* 4H-SiC (P63mc), interstitial Au, 4H polytype, charge +2, spin 1/2, about Cs symmetry, nucleus: Si with 4 C at 1.84 to 1.90 Å, 1 Au at 2.31 Å and 5 Si at 2.40 to 2.49 Å, part of the defect, 3.72 Å from the atom with the most spin: DD-PBE0 on HSE06 geometries net spin within the atom's Voronoi cell 0.021 electrons
* monoclinic HfO2, defect pair of Sr substituting for Hf and F substituting for O, charge 0, spin 1/2, on the O site with 3 Hf at a mean 2.08 Å, about C1 symmetry, nucleus: Hf with 7 O at 2.02 to 2.43 Å, 2.03 Å from the atom with the most spin: HSE (remark: this charge is never the stable one) net spin within the atom's Voronoi cell -0.015 electrons, s-orbital spin population in the atom's PAW sphere -0.001 electrons, p-orbital spin population in the atom's PAW sphere -0.001 electrons, d-projected spin magnetization within the atom's PAW sphere -0.015 electrons